With r²SCAN ΔSCF on r²SCAN+rVV10 geometries, we obtain for a surface Co atom (bonded to 9 Co, and to 2 C and Co of the adsorbate; 0.3 Å above the adsorbate-free surface's top heavy atom) beside the adsorbed product of the step CCTBA → CO* + C11H10Co2O5* (CCTBA dissociates at its Co-C bond) on clean Co(0001) (θ = 1.19 nm⁻²) (remark: its lab check passed, but had no case like this; its calibration, in a metal, may not carry over; the product may have lower forms; about the mean of a spin-split line) an EB(Co 2p3/2) (EF = 0, calibrated to one experimental line) of 778.09 eV.